Simulation summary

With DFT (PBEsol), we obtain for A15 V3Au (space group Pm-3n) (-1% uniaxial strain along [110]) a D(E) averaged from about 0.2 eV below to about 0.2 eV above E$_F$ of 1.745 states/eV per atom, a strain energy per atom of 0.659 meV atom⁻¹ and an axial stress under uniaxial loading (tensile positive) of -1.668 GPa. With PET-OMat-S+D3(BJ) (machine-learned potential), we obtain for C$_2$H$_8$N$_4$O$_3$ (space group P2$_1$/c) (pressure: 2 GPa) a lowest optical phonon frequency at Γ (imaginary shown as negative) of 66.56 1/cm. Calculations on Tl2TeO2F4 (space group I4/m) with hybrid DFT (HSE06) yield a ΔE$_f$ of -1.64 eV/atom. Calculations on La$_2$PdSb$_2$ (space group P6$_3$/mmc) (pressure: 1.5 GPa) with DFT (PBEsol) yield a D(E) averaged from about 0.2 eV below to about 0.2 eV above E$_F$ of 0.211 states/eV per atom. With DFT (r2SCAN), we obtain for AgCdGaTe$_2$Se (space group Cc) (biaxially strained by +3% in the (100) plane, cell otherwise fixed) a calculated E$_g$^dir of 0.377 eV. With DFT (PBEsol), we obtain for SrPt$_2$Zn$_3$ (space group Cmcm) an average volume per atom of 18.6 Å^3/atom. With DFT (r2SCAN), we obtain for Pb$_3$Te$_2$Br$_2$ (space group C2/m) (biaxially strained by +1.5% in the (001) plane, cell otherwise fixed) an onset energy of strong light absorption (abs. coeff. 10/μm) of 2.029 eV, a reflectance R at λ = 589 nm of 39.47 %, an index of refraction at 589 nm of 4.286, an optical constant k at λ = 589 nm of 0.619, an index of refraction at 193 nm of 0.943 and an optical constant k at λ = 193 nm of 1.104. With DFT (r2SCAN), we obtain for BaSrCa$_2$Sb$_2$O (space group I4mm) a ΔE$_f$ of -1.90 eV/atom. With DFT-LDA, we obtain for BiI (space group Pm-3m) a D(E) averaged from about 0.2 eV below to about 0.2 eV above E$_F$ of 0.777 states/eV per atom, an average v$_F$ of 8.144 10⁵ m/s and an energy relative to the C2/m phase of 383.2 meV atom⁻¹. Calculations on LiAgIn$_2$Sn$_2$Se$_8$ (space group Imm2) with PBE0 yield a calculated E$_g$^dir of 1.723 eV. Calculations on Li$_4$MnPd$_5$ (space group P4/mmm) with DFT (PBEsol) (remark: not the ground state; doubtful: two programs disagree under PBEsol) yield a magnetic moment of 0.44 μ_B/atom. With DFT (PBEsol), we obtain for MgSn$_3$ (space group Pm-3m) a mass per unit volume of 6.326 g/cm³, an average distance from each atom to its closest neighbor of 3.281 Å, an a of 4.640 Å and a ⟨d⟩ from the Sn site to its 12 NNs of 3.281 Å.